With DFT-r2SCAN, we obtain for PdSrF$_{6}$ (R$\bar{3}$, #148) a density of states effective mass for electrons of 11 m₀, a 300 K effective density of conduction-band states N$_{C}$ of 9.5e+20 cm⁻³, a gap to the next-higher conduction band of 0.00 eV, a hole effective mass of 6.5 m₀, a DOS effective mass m*$_{DOS}$ (holes) of 15 m₀ and an effective density of states for holes at T = 300 K of 1.5e+21 cm⁻³.
Calculations on CsInH$_{2}$P$_{2}$O$_{8}$ (P$\bar{1}$, #2) with DFT-r2SCAN yield a density of states effective mass for electrons of 0.52 m₀, a 300 K effective density of conduction-band states N$_{C}$ of 9.3e+18 cm⁻³, a gap to the next-higher conduction band of 1.50 eV, a hole effective mass of 18 m₀, a DOS effective mass m*$_{DOS}$ (holes) of 13 m₀ and an effective density of states for holes at T = 300 K of 1.2e+21 cm⁻³.
With DFT-r2SCAN, we obtain for RhPmTeO$_{6}$ (P$\bar{3}$1c, #163) a density of states effective mass for electrons of 11 m₀, a 300 K effective density of conduction-band states N$_{C}$ of 8.8e+20 cm⁻³, a gap to the next-higher conduction band of 0.00 eV, a hole effective mass of 7.4 m₀, a DOS effective mass m*$_{DOS}$ (holes) of 16 m₀ and an effective density of states for holes at T = 300 K of 1.6e+21 cm⁻³.
Calculations on Zn2Sn2SbP3 (C2) with r2SCAN+rVV10 yield a density of states effective mass for electrons of 0.090 m₀, a 300 K effective density of conduction-band states N$_{C}$ of 6.7e+17 cm⁻³, a gap to the next-higher conduction band of 0.61 eV, a hole effective mass of 0.30 m₀, a DOS effective mass m*$_{DOS}$ (holes) of 0.51 m₀ and an effective density of states for holes at T = 300 K of 9.1e+18 cm⁻³.
Calculations on Ac$_{2}$SmTl$_{3}$Se$_{6}$ (C2/m, #12) with r2SCAN+rVV10 yield a density of states effective mass for electrons of 2.0 m₀, a 300 K effective density of conduction-band states N$_{C}$ of 7.1e+19 cm⁻³, a gap to the next-higher conduction band of 0.09 eV, a hole effective mass of 0.34 m₀, a DOS effective mass m*$_{DOS}$ (holes) of 0.34 m₀ and an effective density of states for holes at T = 300 K of 4.9e+18 cm⁻³.
Calculations on C$_{32}$H$_{34}$N$_{4}$O$_{6}$ (P$\bar{1}$, #2) with r2SCAN+rVV10 yield a density of states effective mass for electrons of 4.1 m₀, a 300 K effective density of conduction-band states N$_{C}$ of 2.1e+20 cm⁻³, a gap to the next-higher conduction band of 1.21 eV, a hole effective mass of 23 m₀, a DOS effective mass m*$_{DOS}$ (holes) of 12 m₀ and an effective density of states for holes at T = 300 K of 1e+21 cm⁻³.
Calculations on C$_{10}$H$_{7}$N$_{3}$ (P$\bar{1}$, #2) with r2SCAN+rVV10 yield a density of states effective mass for electrons of 13 m₀, a 300 K effective density of conduction-band states N$_{C}$ of 1.1e+21 cm⁻³, a gap to the next-higher conduction band of 0.00 eV, a hole effective mass of 2.3 m₀, a DOS effective mass m*$_{DOS}$ (holes) of 5.1 m₀ and an effective density of states for holes at T = 300 K of 2.9e+20 cm⁻³.
Calculations on NdCaRbCl$_{6}$ (P$\bar{3}$1c, #163) with r2SCAN+rVV10 yield a density of states effective mass for electrons of 13 m₀, a 300 K effective density of conduction-band states N$_{C}$ of 1.1e+21 cm⁻³, a gap to the next-higher conduction band of 0.00 eV, a hole effective mass of 5.7 m₀, a DOS effective mass m*$_{DOS}$ (holes) of 12 m₀ and an effective density of states for holes at T = 300 K of 1.1e+21 cm⁻³.
Calculations on Cs4Sr3Br10 (I4/mmm) with r2SCAN+rVV10 yield a density of states effective mass for electrons of 0.38 m₀, a 300 K effective density of conduction-band states N$_{C}$ of 6e+18 cm⁻³, a gap to the next-higher conduction band of 0.40 eV, a hole effective mass of 4.9 m₀, a DOS effective mass m*$_{DOS}$ (holes) of 5.9 m₀ and an effective density of states for holes at T = 300 K of 3.6e+20 cm⁻³.
With r2SCAN+U, we obtain for CrAcO$_{4}$ (I4$_{1}$/amd, #141) a density of states effective mass for electrons of 12 m₀, a 300 K effective density of conduction-band states N$_{C}$ of 1e+21 cm⁻³, an energy separation to the next conduction band of the same spin of 0.82 eV, a hole effective mass of 5.1 m₀, a DOS effective mass m*$_{DOS}$ (holes) of 4.4 m₀ and an effective density of states for holes at T = 300 K of 2.3e+20 cm⁻³.
Calculations on Hf$_{3}$Sc$_{4}$O$_{12}$ (P1, #1) with DFT-r2SCAN yield a density of states effective mass for electrons of 4.0 m₀, a 300 K effective density of conduction-band states N$_{C}$ of 2e+20 cm⁻³, a gap to the next-higher conduction band of 0.02 eV, a hole effective mass of 7.4 m₀, a DOS effective mass m*$_{DOS}$ (holes) of 10 m₀ and an effective density of states for holes at T = 300 K of 8.2e+20 cm⁻³.
With r2SCAN+U, we obtain for LiTl2V3F12 (R-3m) a density of states effective mass for electrons of 4.0 m₀, a 300 K effective density of conduction-band states N$_{C}$ of 2e+20 cm⁻³, an energy separation to the next conduction band of the same spin of 0.15 eV, an energy of the opposite-spin conduction band minimum above the CBM of 1.33 eV, a hole effective mass of 5.4 m₀ and a DOS effective mass m*$_{DOS}$ (holes) of 3.9 m₀.
With r2SCAN+U, we obtain for FeO (C2/c, #15) a density of states effective mass for electrons of 0.34 m₀, a 300 K effective density of conduction-band states N$_{C}$ of 4.9e+18 cm⁻³, an energy separation to the next conduction band of the same spin of 0.79 eV, a hole effective mass of 9.3 m₀, a DOS effective mass m*$_{DOS}$ (holes) of 13 m₀ and an effective density of states for holes at T = 300 K of 1.2e+21 cm⁻³.
Calculations on C13H9N5O5Zn (C2/c) with r2SCAN+rVV10 yield a density of states effective mass for electrons of 7.9 m₀, a 300 K effective density of conduction-band states N$_{C}$ of 5.6e+20 cm⁻³, a gap to the next-higher conduction band of 0.03 eV, a hole effective mass of 7.9 m₀, a DOS effective mass m*$_{DOS}$ (holes) of 8.5 m₀ and an effective density of states for holes at T = 300 K of 6.2e+20 cm⁻³.
With r2SCAN+rVV10, we obtain for EuSr$_{3}$N$_{2}$I$_{2}$ (P3m1, #156) a density of states effective mass for electrons of 1.5 m₀, a 300 K effective density of conduction-band states N$_{C}$ of 4.7e+19 cm⁻³, an energy separation to the next conduction band of the same spin of 0.49 eV, an energy of the opposite-spin conduction band minimum above the CBM of 0.32 eV, a DOS effective mass m*$_{DOS}$ (holes) of 24 m₀ and an effective density of states for holes at T = 300 K of 3e+21 cm⁻³.
With r2SCAN+U, we obtain for Li2NiNpO6 (P1) a density of states effective mass for electrons of 4.5 m₀, a 300 K effective density of conduction-band states N$_{C}$ of 2.4e+20 cm⁻³, an energy separation to the next conduction band of the same spin of 0.26 eV, an energy of the opposite-spin conduction band minimum above the CBM of 0.37 eV, a hole effective mass of 2.2 m₀ and a DOS effective mass m*$_{DOS}$ (holes) of 1.6 m₀.
Calculations on LiAg3Pt2O6 (C2/m) with DFT-r2SCAN yield a density of states effective mass for electrons of 0.85 m₀, a 300 K effective density of conduction-band states N$_{C}$ of 2e+19 cm⁻³, a gap to the next-higher conduction band of 0.72 eV, a hole effective mass of 2.6 m₀, a DOS effective mass m*$_{DOS}$ (holes) of 5.9 m₀ and an effective density of states for holes at T = 300 K of 3.6e+20 cm⁻³.
With DFT-r2SCAN, we obtain for V$_{2}$PbSr$_{2}$O$_{8}$ (R3m, #160) a density of states effective mass for electrons of 4.3 m₀, a 300 K effective density of conduction-band states N$_{C}$ of 2.3e+20 cm⁻³, a gap to the next-higher conduction band of 0.22 eV, a hole effective mass of 2.6 m₀, a DOS effective mass m*$_{DOS}$ (holes) of 8.1 m₀ and an effective density of states for holes at T = 300 K of 5.8e+20 cm⁻³.
With r2SCAN+rVV10, we obtain for GaPSe$_{2}$S$_{2}$ (P222, #16) a density of states effective mass for electrons of 2.1 m₀, a 300 K effective density of conduction-band states N$_{C}$ of 7.5e+19 cm⁻³, a gap to the next-higher conduction band of 0.37 eV, a hole effective mass of 1.4 m₀, a DOS effective mass m*$_{DOS}$ (holes) of 1.4 m₀ and an effective density of states for holes at T = 300 K of 3.9e+19 cm⁻³.
Calculations on CuAgSr$_{2}$F$_{8}$ (P$\bar{1}$, #2) with DFT-r2SCAN yield a density of states effective mass for electrons of 15 m₀, a 300 K effective density of conduction-band states N$_{C}$ of 1.5e+21 cm⁻³, an energy separation to the next conduction band of the same spin of 3.51 eV, an energy of the opposite-spin conduction band minimum above the CBM of 1.09 eV, a hole effective mass of 19 m₀ and a DOS effective mass m*$_{DOS}$ (holes) of 9.9 m₀.
Calculations on Nb$_{2}$BaNa$_{2}$O$_{7}$ (Imm2, #44) with DFT-r2SCAN yield a density of states effective mass for electrons of 2.6 m₀, a 300 K effective density of conduction-band states N$_{C}$ of 1e+20 cm⁻³, a gap to the next-higher conduction band of 0.03 eV, a hole effective mass of 3.1 m₀, a DOS effective mass m*$_{DOS}$ (holes) of 7.8 m₀ and an effective density of states for holes at T = 300 K of 5.5e+20 cm⁻³.
Calculations on Rb2UI4F2 (C2/m) with r2SCAN+U yield a density of states effective mass for electrons of 21 m₀, a 300 K effective density of conduction-band states N$_{C}$ of 2.5e+21 cm⁻³, an energy separation to the next conduction band of the same spin of 0.00 eV, an energy of the opposite-spin conduction band minimum above the CBM of 0.58 eV, a hole effective mass of 2.4 m₀ and a DOS effective mass m*$_{DOS}$ (holes) of 1.4 m₀.
With DFT-r2SCAN, we obtain for Ti$_{4}$Rb$_{2}$O$_{9}$ (C2/m, #12) a density of states effective mass for electrons of 5.7 m₀, a 300 K effective density of conduction-band states N$_{C}$ of 3.4e+20 cm⁻³, a gap to the next-higher conduction band of 0.05 eV, a hole effective mass of 9.8 m₀, a DOS effective mass m*$_{DOS}$ (holes) of 11 m₀ and an effective density of states for holes at T = 300 K of 8.9e+20 cm⁻³.
Calculations on AgTiO(PO4) (C2/c) with DFT-r2SCAN yield a density of states effective mass for electrons of 5.2 m₀, a 300 K effective density of conduction-band states N$_{C}$ of 3e+20 cm⁻³, a gap to the next-higher conduction band of 0.03 eV, a hole effective mass of 7.3 m₀, a DOS effective mass m*$_{DOS}$ (holes) of 11 m₀ and an effective density of states for holes at T = 300 K of 9e+20 cm⁻³.
Calculations on InBaNaSe$_{3}$ (Cmcm, #63) with r2SCAN+rVV10 yield a density of states effective mass for electrons of 0.35 m₀, a 300 K effective density of conduction-band states N$_{C}$ of 5.1e+18 cm⁻³, a gap to the next-higher conduction band of 0.25 eV, a hole effective mass of 1.2 m₀, a DOS effective mass m*$_{DOS}$ (holes) of 2.0 m₀ and an effective density of states for holes at T = 300 K of 7e+19 cm⁻³.
Calculations on Na$_{3}$K$_{2}$CsBr$_{6}$ (C2/m, #12) with r2SCAN+rVV10 yield a density of states effective mass for electrons of 0.36 m₀, a 300 K effective density of conduction-band states N$_{C}$ of 5.4e+18 cm⁻³, a gap to the next-higher conduction band of 0.94 eV, a hole effective mass of 2.5 m₀, a DOS effective mass m*$_{DOS}$ (holes) of 4.5 m₀ and an effective density of states for holes at T = 300 K of 2.4e+20 cm⁻³.
Calculations on InAuTe$_{2}$ (I$\bar{4}$2m, #121) with r2SCAN+rVV10 yield a density of states effective mass for electrons of 0.28 m₀, a 300 K effective density of conduction-band states N$_{C}$ of 3.7e+18 cm⁻³, a gap to the next-higher conduction band of 1.13 eV, a hole effective mass of 0.46 m₀, a DOS effective mass m*$_{DOS}$ (holes) of 1.8 m₀ and an effective density of states for holes at T = 300 K of 6e+19 cm⁻³.
Calculations on NbBa$_{3}$NaS$_{6}$ (R$\bar{3}$c, #167) with r2SCAN+rVV10 yield a density of states effective mass for electrons of 1.9 m₀, a 300 K effective density of conduction-band states N$_{C}$ of 6.5e+19 cm⁻³, a gap to the next-higher conduction band of 0.00 eV, a hole effective mass of 2.4 m₀, a DOS effective mass m*$_{DOS}$ (holes) of 5.9 m₀ and an effective density of states for holes at T = 300 K of 3.6e+20 cm⁻³.
With DFT-r2SCAN, we obtain for YNbP$_{2}$O$_{12}$S (Cc, #9) a density of states effective mass for electrons of 6.7 m₀, a 300 K effective density of conduction-band states N$_{C}$ of 4.3e+20 cm⁻³, a gap to the next-higher conduction band of 0.08 eV, a hole effective mass of 5.0 m₀, a DOS effective mass m*$_{DOS}$ (holes) of 5.7 m₀ and an effective density of states for holes at T = 300 K of 3.4e+20 cm⁻³.
With DFT-r2SCAN, we obtain for Y2O2Se (P63/mmc) a density of states effective mass for electrons of 1.0 m₀, a 300 K effective density of conduction-band states N$_{C}$ of 2.7e+19 cm⁻³, a gap to the next-higher conduction band of 0.39 eV, a hole effective mass of 0.98 m₀, a DOS effective mass m*$_{DOS}$ (holes) of 2.0 m₀ and an effective density of states for holes at T = 300 K of 7.1e+19 cm⁻³.
Calculations on CdHgSe$_{2}$ (I$\bar{4}$2d, #122) with r2SCAN+rVV10 yield a density of states effective mass for electrons of 0.025 m₀, a 300 K effective density of conduction-band states N$_{C}$ of 9.8e+16 cm⁻³, a gap to the next-higher conduction band of 3.01 eV, a hole effective mass of 0.70 m₀, a DOS effective mass m*$_{DOS}$ (holes) of 1.8 m₀ and an effective density of states for holes at T = 300 K of 6.1e+19 cm⁻³.
Calculations on YRbTe$_{2}$O$_{8}$ (C2/c, #15) with DFT-r2SCAN yield a density of states effective mass for electrons of 0.52 m₀, a 300 K effective density of conduction-band states N$_{C}$ of 9.5e+18 cm⁻³, a gap to the next-higher conduction band of 1.16 eV, a hole effective mass of 7.1 m₀, a DOS effective mass m*$_{DOS}$ (holes) of 11 m₀ and an effective density of states for holes at T = 300 K of 8.8e+20 cm⁻³.